Calculated properties

r2SCAN+rVV10 run on tetragonal magnesium manganese(III) oxide finished: shear modulus = 58 GPa, Young's modulus = 155 GPa
r2SCAN meta-GGA run on tetragonal ordered CdSe₀.₂S₀.₈ in I-4 finished: shear modulus = 17 GPa, Young's modulus = 46 GPa
r2SCAN meta-GGA run on C54 titanium digermanide finished: shear modulus = 92 GPa, Young's modulus = 221 GPa
r2SCAN meta-GGA run on tetragonal praseodymium ruthenium germanide (PrRu₂Ge₂) in I4/mmm finished: shear modulus = 71 GPa, Young's modulus = 180 GPa
r2SCAN meta-GGA run on CuCdGaS3 in C2221 finished: shear modulus = 28 GPa, Young's modulus = 75 GPa
r2SCAN meta-GGA run on Sc9Al3O2 in P-3m1 finished: shear modulus = 58 GPa, Young's modulus = 143 GPa
r2SCAN meta-GGA run on trigonal strontium magnesium oxide (SrMgO₂) in P3₁21 finished: shear modulus = 42 GPa, Young's modulus = 110 GPa
r2SCAN meta-GGA run on hexagonal gallium titanium nitride (GaTi₃N₂) in P6₃/mmc finished: shear modulus = 128 GPa, Young's modulus = 315 GPa
r2SCAN meta-GGA run on hexagonal TiAs (titanium monoarsenide) in P6₃/mmc finished: shear modulus = 79 GPa, Young's modulus = 197 GPa
r2SCAN+rVV10 run on orthorhombic SiSe (silicon monoselenide) in Pnma finished: shear modulus = 18 GPa, Young's modulus = 42 GPa
r2SCAN meta-GGA run on cubic Pt₃In₇ intermetallic in Im-3m finished: shear modulus = 49 GPa, Young's modulus = 127 GPa
r2SCAN meta-GGA run on orthorhombic lead gallium oxide (PbGa₂O₄) in Ama2 finished: shear modulus = 34 GPa, Young's modulus = 87 GPa
r2SCAN meta-GGA run on ZrAs in Fm-3m finished: shear modulus = 68 GPa, Young's modulus = 172 GPa
r2SCAN+rVV10 run on cubic ordered GaSb₀.₂₅As₀.₇₅ in P-43m finished: shear modulus = 43 GPa, Young's modulus = 107 GPa
r2SCAN meta-GGA run on tetragonal lanthanum magnesium germanide (LaMg₆Ge₂) in P4/mmm finished: shear modulus = 36 GPa, Young's modulus = 88 GPa
r2SCAN meta-GGA run on monoclinic FeSbTe in P2₁/c finished: shear modulus = 81 GPa, Young's modulus = 192 GPa
r2SCAN+rVV10 run on rhombohedral ZnGaPS in R3m finished: shear modulus = 46 GPa, Young's modulus = 118 GPa
r2SCAN+rVV10 run on orthorhombic zinc germanium dinitride finished: shear modulus = 103 GPa, Young's modulus = 262 GPa
r2SCAN meta-GGA run on hexagonal Hf₃Pd₂In₃ intermetallic in P-62m finished: shear modulus = 50 GPa, Young's modulus = 132 GPa
r2SCAN meta-GGA run on Nb4Sn3 in I-43d finished: shear modulus = 65 GPa, Young's modulus = 170 GPa
r2SCAN meta-GGA run on YMgGa in P-62m finished: shear modulus = 54 GPa, Young's modulus = 126 GPa
r2SCAN meta-GGA run on orthorhombic calcium aluminum arsenide (Ca₃AlAs₃) in Pnma finished: shear modulus = 33 GPa, Young's modulus = 81 GPa
r2SCAN+rVV10 run on rock-salt ScBi in Fm-3m finished: shear modulus = 38 GPa, Young's modulus = 95 GPa
r2SCAN meta-GGA run on tetragonal scandium oxide (Sc₂O) in I4₁/amd finished: shear modulus = 74 GPa, Young's modulus = 185 GPa